Simulation summary

MnNi4Ge in C2/m, (100) face, 11.2 Å slab by HSEsol -> density of electronic states g(E) within roughly 0.2 eV on either side of the Fermi level 0.228 states/eV per atom, near-E_F spin polarization 6.46 %, highest spin magnetic moment among all atomic sites 3.887 μ_B
LiYbPb in P-6m2 by HSE -> density of electronic states g(E) within roughly 0.2 eV on either side of the Fermi level 0.320 states/eV per atom